baddeleyite-type HfO$_2$, La$_{Hf}$–Cu$_{i}$ complex, minimum-energy configuration at every charge state | r2SCAN meta-GGA (remark: not checked against measurements) | lowest principal value of the defect elastic dipole, q = +2, Fermi energy at the valence-band maximum (expansion positive) 24.5 eV | middle of the three eigenvalues of the elastic dipole P, charge state q = +2, Fermi level pinned at the VBM, P > 0 for expansion 29.9 eV | most positive principal value of the elastic dipole tensor for charge state +2, Fermi level pinned at the VBM (positive for an expansive defect) 32.7 eV